DFT results

CaHfPd6 in P4/mmm was studied in r2SCAN meta-GGA, where its Ca-3d N(EF) per eV per Ca atom equals 0.20, its Hf-5d N(EF) per eV per Hf atom equals 0.37 and its Pd-4d N(EF) per eV per Pd atom equals 0.30.